DFT results

amorphous SiO2 with 4.1 OH per nm², reaction O-H* + MoOF4 → O-MoOF3* + HF at a full inhibitor layer of (dimethylamino)trimethylsilane (bound by SiMe3(NMe2) + H* → SiC3H9* + C2H7N; 2.8 per nm²), 1.45 nm² cell | r2SCAN+rVV10 (remark: not checked against measurements; one patch of a glass that a learned potential made; the slab has a lower form) | ΔE_rxn (separated reactants → adsorbed products): 0.21 eV | energy of the separated products relative to the separated reactants: 0.20 eV
amorphous InGaZnO4 quenched at 270 K/ps, Zn atom (neighbours O at 1.93, 2.01 and 2.02 Å; H at 1.65 Å; nearest metal Zn at 2.98 Å; 1.65 Å from the defect) at an O vacancy holding one H (charge +1; as H on metal; the missing O was bonded to 1 In and 2 Zn; nearest metals Zn at 1.8 Å, In at 2.2 Å, Zn at 2.3 Å, In at 2.8 Å and Ga at 3.1 Å) | HSE06 ΔSCF on r2SCAN geometries (remark: not checked against measurements; a learned potential made the glass; includes a lasting rearrangement of the glass; without the cell's charged background, about 0.2 eV higher per unit of positive charge) | Zn 2p XPS binding energy shift vs. the mean over Zn atoms in the defect-free film: 0.27 eV
initially clean m-HfO2(001) with 11.4 HF/nm² adsorbed (rearranged structure), reaction HF(g) → HF(surface, split or whole), simulation cell with a 1.05 nm² cross-section parallel to the surface | (RPA+rSE)@PBEsol//r2SCAN+rVV10 (remark: not checked against measurements; a rebuilt layer, which a real surface needn't reach; rSE may overbind here) | mean energy change of the reaction on going from zero to this coverage: -1.83 eV
clean (0001) surface of ruthenium, C atom (bonded to 3 C and Ru; one of 3 alike) of intact adsorbed (2,4-dimethylpentadienyl)(ethylcyclopentadienyl)ruthenium, adsorbate coverage of 0.99 per nm² | RPBE ΔSCF on r2SCAN+rVV10 geometries (remark: its lab check passed, but had no case like this; partly dissociated, with a bond stretched by over 18%) | C 1s BE (vs. EF, one-point calibration to experiment): 284.79 eV